Simulation summary

At the r2SCAN+rVV10 level, TmS2 [P4/nmm] shows a plasma energy (minimum over polarisation directions) of 0.17 eV, a second-largest principal plasma energy ħω_p as a fraction of the largest of 1, a flat-surface absorptance averaged over the solar spectrum of 44 %, a light transmittance τ$_{v}$ of a layer of thickness 10 nm under daylight illumination of 86 %, a Q$_{LSP}$ (−ε′/ε″) at 1064 nm of 6.44 and a R(1064 nm) of 71 %.

According to r2SCAN+rVV10, the (0001) AgAlP$_{2}$S$_{6}$ surface [P-31c, no. 163] has an ionization potential (IP) of 6.1 eV.

At the r2SCAN+U level, calcite-type VBO3 [R-3c] (temperature: 300, grain: 50) shows a relative weight of four-phonon processes in the scattering of heat-conducting phonons at 300 K (r2SCAN+U Boltzmann transport) of 3.2 %, a r2SCAN+U BTE phonon MFP at 50% thermal conductivity accumulation at 300 K of 42.9 nm and a κ$_{L}$/κ$_{L}$,bulk for 50 nm grains at 300 K (r2SCAN+U) of 51 %.

According to optB86b-vdW, alpha-CF$_{4}$ has an E$_{f}$ of -1.9 eV per atom.

According to HSE06+D3, SnGeTe$_{2}$ [R3m, no. 160] has a net magnetic moment μ of 0.0 μB per atom.

According to r²SCAN, the (11-21) 6H-GaP surface has a surface formation energy of 1.0 J m-2. Measurements on GaP (F-43m) find a surface energy of 2.6 J/m² (single crystal, (100) face, indentation bend fracture).

At the r²SCAN level, the (10-12) AgScSe$_{2}$ surface [P-3m1, no. 164] shows a surface formation energy of 0.3 J m-2.

At the r²SCAN level, Rb$_{2}$LiFeF$_{6}$ [Fm-3m, no. 225] shows a net magnetic moment μ of 0.0 μB per atom.